Simulation summary

| Crystal | Symmetry | Theory | Magnetic moment [μB per atom] |
|---|---|---|---|
| SrBe2P2 | I4/mmm | HSEsol | 0.00 |